DFT results

With r2SCAN+rVV10, we obtain for Pca2₁ HfO<sub>2</sub> ((111) film, ε<sub>biax</sub> = -2%, homogeneous ferroelectric switching, layer-swapping path (polar to spacer, spacer to polar)) (remark: this method missed its lab check; real films switch at far lower fields) a forward intrinsic coercive field (maximum-slope estimate from the switching path) of 15.5 MV/cm and an E<sub>c</sub>,int from the path's maximum slope, backward direction of 15.4 MV/cm.

With rev-vdW-DF2, we obtain for CH<sub>2</sub>CHCH<sub>2</sub>-precovered Mo(110) (2.7 CH<sub>2</sub>CHCH<sub>2</sub> per nm²) with adsorbed CH<sub>2</sub>CH<sub>2</sub>OH (surface cell area 1.12 nm²) (remark: this method missed its lab check on clean surfaces) a ΔE<sub>form</sub> with CH<sub>4</sub>, H<sub>2</sub>O and H<sub>2</sub> gases as the energy reference of 1.34 eV and an E<sub>ads</sub> − E<sub>ads</sub>(clean surface), positive if weaker of 0.45 eV.

With DFT (r2SCAN), we obtain for an O atom (bonded to 4 In; to 3 In without the defect; 3.70 Å from the defect) at an O vacancy holding one H (charge -1; as H on metal; the missing O was bonded to 1 In, 1 Ga and 2 Zn; nearest metals Zn at 1.8 Å, In at 2.0 Å, Ga at 2.2 Å, Zn at 2.3 Å and In at 3.4 Å) in amorphous InGaZnO4 (cooled at 270 K/ps) (remark: not checked against measurements; a learned potential made the glass; it may ionize in a larger cell; metals trap two of the electrons, and in HSE06 such forms are almost never as stable as charge +1; includes a lasting rearrangement of the glass; without the cell's charged background, about 0.2 eV higher per unit of positive charge; with the core hole its sign may differ) an O 1s XPS binding energy shift (initial-state approximation) referenced to the mean of all O sites in the defect-free film of -0.17 eV and a ΔE<sub>B</sub>(O 1s, initial state) with respect to the same site in the defect-free cell of -0.06 eV.

Calculations on an isolated pair of neutral Mg and Cd atoms (lowest electronic state found, relative to the separate atoms) with scalar-relativistic PBE0 (remark: not checked against measurements) yield an interaction energy at a separation of 1.8 Å of 5.738 eV, an interaction energy at a separation of 2 Å of 3.118 eV, an interaction energy at a separation of 2.2 Å of 1.661 eV, an interaction energy at a separation of 2.4 Å of 0.842 eV, an interaction energy at a separation of 2.6 Å of 0.385 eV and an interaction energy at a separation of 2.8 Å of 0.137 eV.

Calculations on the reaction AlH3(N(CH3)3)* → AlH2(N(CH3)3)* + H* on Al/Ni-terminated NiAl(110) with rev-vdW-DF2 (remark: this method missed its lab check) yield an activation energy from the adsorbed reactant of 0.10 eV and an E<sub>a</sub>,app (from the gas-phase reactant) of -1.85 eV.

With r2SCAN+rVV10, we obtain for In ad-cluster of 4 atoms on Si(111) with full H termination, one H to each top Si atom (lowest in energy among the heaped or upright isomers) a shortest intracluster In–In distance of 2.92 Å, a shortest adsorbate–H(surface) distance of 2.47 Å, a total Bader charge of the cluster of 0.50 e, a net Hirshfeld spin moment of the cluster of 1.7 μB and a cluster–substrate binding energy excluding the relaxation of the detached cluster (positive = bound) of 1.02 eV.

Calculations on the reaction N-[C4H8O]* + Hf(MeCp)2Me(OMe) → N-Hf(MeCp)2(OMe)* + [C4H8O]Me* (Hf(MeCp)2Me(OMe) = methoxo(methyl)bis(methylcyclopentadienyl)hafnium) at a full inhibitor layer of butanal (bound by butanal → C4H8O*; 0.9 per nm²) on amorphous Si3N4 with 4.3 NH2 and 4.3 NH per nm² (1.16 nm² cell) with HSE06-D3(BJ)//r2SCAN+rVV10 (remark: not checked against measurements; a structure isn't fully relaxed; from a constrained structure, not a true saddle; its edge-sharing tetrahedra may be unusually reactive; one patch of a glass that a learned potential made; the slab has a lower form) yield an energy of the transition state with respect to the separated reactants of 3.43 eV and an energy barrier with respect to the adsorbed state of 4.64 eV.

Calculations on a F substitutional on O (F<sub>O</sub>) in quartz (SiO<sub>2</sub>) [P3<sub>2</sub>21] (charge +1, C1 symmetry, atom: the defect's F, with 2 Si as neighbours) with DFT (r2SCAN) yield a highest local vibrational mode (LVM) frequency with only this atom allowed to move of 544 cm-1, a middle principal Einstein frequency of the atom with the rest of the lattice held fixed of 328 cm-1 and a single-atom vibrational frequency in the softest direction with all other atoms frozen of 248 cm-1.

Calculations on NH3 adsorbed on Si-terminated hexagonal MoSi2(10-11) with r2SCAN+rVV10//rev-vdW-DF2 (remark: the same calculation in rev-vdW-DF2 missed its lab check on binding energies) yield a ΔG<sub>ads</sub> (harmonic approximation, 200 °C, 10 Pa) of 0.10 eV, a ΔG<sub>ads</sub> (harmonic approximation, 300 °C, 10 Pa) of 0.33 eV and a ΔG<sub>ads</sub> (harmonic approximation, 400 °C, 10 Pa) of 0.56 eV.

Calculations on the reaction CC(C)NH2* → CCNH2* + C* on Co(0001) with r2SCAN+rVV10//rev-vdW-DF2 (remark: the same calculation in rev-vdW-DF2 missed its lab check) yield an activation energy from the adsorbed reactant of 1.24 eV.

With ωB97M-V//r2SCAN+rVV10, we obtain for NH2 adsorbed on bare GaAs(110) (coverage 0.74 per nm², intact) (remark: the same calculation in r2SCAN+rVV10 missed its lab check) an adsorption energy, negative when adsorption is favourable of -1.84 eV.

With r2SCAN+rVV10//rev-vdW-DF2, we obtain for the elementary step Zn(C<sub>2</sub>H<sub>5</sub>)<sub>2</sub>Cl* + * → Zn(C<sub>2</sub>H<sub>5</sub>)Cl* + C<sub>2</sub>H<sub>5</sub>* on Ru(0001) (remark: the same calculation in rev-vdW-DF2 missed its lab check; a reactant or product has no intact minimum; further bonds break past the saddle) an activation energy from the adsorbed reactant of 0.11 eV.

With hybrid DFT (HSE06), we obtain for polar orthorhombic (Pca21) ZrO2 with Ce on 6.25% of the cation sites, with the dopants filling adjacent cation planes in turn, normal to the polar phase's c axis (stress-free, Zr30Ce2O64 cell) (remark: not checked against measurements) a calculated E<sub>gap</sub> (counting any defect levels) of 4.1 eV.

Calculations on Cu(acac)2 + Zn(C<sub>2</sub>H<sub>5</sub>)<sub>2</sub> → Cu(C<sub>2</sub>H<sub>5</sub>)(acac) + Zn(C<sub>2</sub>H<sub>5</sub>)(acac) (ligand exchange, gas phase) (acac: acetylacetonate) with transition-state theory with Eckart tunneling on PBE0-D3(BJ)//ωB97X-D3(BJ) (remark: not checked against measurements; overstated, as the saddle lies below the reactants) yield a log₁₀[k<sub>∞</sub>(100 °C)/(cm³ molec⁻¹ s⁻¹)] of -14.0, a log₁₀[k<sub>∞</sub>(200 °C)/(cm³ molec⁻¹ s⁻¹)] of -14.5, a log₁₀[k<sub>∞</sub>(300 °C)/(cm³ molec⁻¹ s⁻¹)] of -14.7 and a log₁₀[k<sub>∞</sub>(400 °C)/(cm³ molec⁻¹ s⁻¹)] of -14.9.

With r2SCAN+rVV10, we obtain for the etch step CHF3(g) → CF2 (near the surface, with no covalent bond to it) + F (on 1 Sn) + H (on 1 O) (CHF3 breaking its C-F bond) on bare rutile SnO<sub>2</sub>(110) slab (1.29 nm² surface cell) (remark: sensitive to the slab's thickness) a vacuum-referenced highest occupied eigenvalue of the slab prior to the step of -7.83 eV, a slab conduction band minimum (CBM) including surface states, relative to vacuum, before reaction of -6.43 eV and a transition-state shift in the cell's outward dipole moment, referenced to the surface before the step of 0.25 e Å.

Calculations on wurtzite GaN alloyed with Gd at 16.7% of the cation sites ((0001) film, biaxial strain ε = +3%, one quasi-random cation arrangement in a Ga<sub>40</sub>Gd<sub>8</sub>N<sub>48</sub> cell) with DFT (PBEsol) (remark: not checked against measurements) yield a longitudinal sound velocity v<sub>33</sub>^D of 6.40 km/s.